DFT results

Compound & Symmetry & Method & Result \\
\hline
CsKPH & P3m1, trigonal & r²SCAN+rVV10 & nearest neighbours (P–H) 1.44 Å; nearest neighbours (Cs–H) 3.20 Å; nearest neighbours (K–P) 3.26 Å \\
Na3Mg(CO3)2Cl & Fd-3 & r2SCAN & nearest neighbours (C–O) 1.28 Å; nearest neighbours (Mg–O) 2.07 Å; nearest neighbours (Na–O) 2.38 Å; nearest neighbours (Na–Cl) 2.86 Å \\
Yb2SiS4 & P21/m, monoclinic & r2SCAN & nearest neighbours (Si–S) 2.11 Å; nearest neighbours (Yb–S) 2.79 Å \\
Y3PdIn3Ge2 & P-62m & r2SCAN & nearest neighbours (Pd–In) 2.80 Å; nearest neighbours (In–Ge) 2.83 Å; nearest neighbours (Y–Pd) 3.00 Å \\
Cs2SeCl6 & Fm-3m, cubic & r²SCAN+rVV10 & nearest neighbours (Se–Cl) 2.42 Å; nearest neighbours (Cs–Cl) 3.61 Å \\
Li2Ta2O3F6 & P3121, trigonal & r2SCAN & nearest neighbours (Li–F) 1.85 Å; nearest neighbours (Ta–O) 1.88 Å \\
Fe2Pd3Cu & P4/mmm, tetragonal & r2SCAN & nearest neighbours (Pd–Cu) 2.63 Å; nearest neighbours (Fe–Pd) 2.64 Å \\
Co2Ni3Pd & R-3m, rhombohedral & r2SCAN & nearest neighbours (Co–Ni) 2.48 Å; nearest neighbours (Ni–Pd) 2.52 Å \\
CaLa2RuC4 & C2/m, monoclinic & r2SCAN & nearest neighbours (C–C) 1.32 Å; nearest neighbours (Ru–C) 1.99 Å; nearest neighbours (La–C) 2.59 Å; nearest neighbours (Ca–C) 2.73 Å \\
SbNSe & P21/c, monoclinic & r²SCAN+rVV10 & nearest neighbours (N–N) 1.09 Å; nearest neighbours (Sb–Se) 2.56 Å \\
SrCa2SnS4 & P2/m, monoclinic & r²SCAN+rVV10 & nearest neighbours (Ca–S) 2.85 Å; nearest neighbours (Sn–S) 2.94 Å; nearest neighbours (Sr–S) 2.96 Å \\
SrNiAs & I41md & r2SCAN & nearest neighbours (Ni–As) 2.37 Å; nearest neighbours (Sr–Ni) 3.14 Å \\
CaZn2Al2 & I4/mmm & r2SCAN & nearest neighbours (Zn–Zn) 2.46 Å; nearest neighbours (Zn–Al) 2.59 Å; nearest neighbours (Ca–Zn) 3.16 Å \\
C6H14CuO8 & P21/c, monoclinic & r²SCAN+rVV10 & nearest neighbours (H–O) 0.99 Å; nearest neighbours (H–C) 1.09 Å; nearest neighbours (C–O) 1.26 Å; nearest neighbours (Cu–O) 1.96 Å \\
Tl2WBr8 & C2/m, monoclinic & r²SCAN+rVV10 & nearest neighbours (W–Br) 2.45 Å; nearest neighbours (Tl–Br) 2.96 Å \\
Sr2CuAs2 & C2/m & r²SCAN+rVV10 & nearest neighbours (Cu–As) 2.39 Å; nearest neighbours (Sr–As) 3.16 Å \\
Mn3Ti3Sn2O16 & Cm & r²SCAN+U & nearest neighbours (Mn–O) 1.88 Å; nearest neighbours (Ti–O) 1.91 Å; nearest neighbours (Sn–O) 2.01 Å \\
NiRhSn & P4/nmm, tetragonal & r2SCAN & nearest neighbours (Ni–Sn) 2.56 Å; nearest neighbours (Rh–Sn) 2.60 Å \\
Pu5S6 & C2/m, monoclinic & r2SCAN & nearest neighbours (Pu–S) 2.77 Å \\
Zr2Ni2SnSb & I-42d & r2SCAN & nearest neighbours (Ni–Sb) 2.63 Å; nearest neighbours (Zr–Ni) 2.65 Å; nearest neighbours (Ni–Sn) 2.66 Å \\
Sr2Ir3Ga9 & C2/c, monoclinic & r2SCAN & nearest neighbours (Ir–Ga) 2.58 Å; nearest neighbours (Ga–Ga) 2.67 Å; nearest neighbours (Sr–Ga) 3.12 Å \\
YCrUO6 & P-31c & r²SCAN+U & nearest neighbours (Cr–O) 1.99 Å; nearest neighbours (U–O) 2.08 Å; nearest neighbours (Y–O) 2.30 Å \\
YZrAg6 & Pmm2 & r2SCAN & nearest neighbours (Ag–Ag) 2.86 Å; nearest neighbours (Zr–Ag) 2.91 Å; nearest neighbours (Y–Ag) 2.99 Å \\
SrYCuSeS2 & Cmcm & r2SCAN & nearest neighbours (Cu–S) 2.31 Å; nearest neighbours (Cu–Se) 2.48 Å; nearest neighbours (Y–S) 2.75 Å; nearest neighbours (Sr–S) 3.07 Å \\
CaYbInS4 & Pnma, orthorhombic & r²SCAN+rVV10 & nearest neighbours (In–S) 2.42 Å; nearest neighbours (Yb–S) 2.71 Å; nearest neighbours (Ca–S) 2.80 Å \\
In2WO6 & P212121 & r2SCAN & nearest neighbours (W–O) 1.88 Å; nearest neighbours (In–O) 2.08 Å \\
LaAg6Sn6 & Immm, orthorhombic & r2SCAN & nearest neighbours (Ag–Sn) 2.90 Å; nearest neighbours (Sn–Sn) 2.91 Å; nearest neighbours (La–Sn) 3.31 Å \\
Sc2Cu4ZnGa3 & P-4m2 & r2SCAN & nearest neighbours (Cu–Ga) 2.32 Å; nearest neighbours (Cu–Zn) 2.44 Å; nearest neighbours (Sc–Cu) 2.93 Å \\
MoFe2GaN & P4/mmm, tetragonal & r2SCAN & nearest neighbours (Fe–N) 1.90 Å; nearest neighbours (Mo–N) 2.04 Å; nearest neighbours (Mo–Ga) 2.69 Å \\
Ba2RhSn2 & C2/m & r2SCAN & nearest neighbours (Rh–Sn) 2.70 Å; nearest neighbours (Ba–Sn) 3.47 Å; nearest neighbours (Ba–Rh) 3.48 Å \\
Rb2KNiF6 & I4/mmm, tetragonal & r²SCAN+U & nearest neighbours (Ni–F) 1.78 Å; nearest neighbours (K–F) 2.49 Å; nearest neighbours (Rb–F) 3.08 Å \\
Na4Zr5O12 & P-3m1 & r2SCAN & nearest neighbours (Zr–O) 1.98 Å; nearest neighbours (Na–O) 2.40 Å \\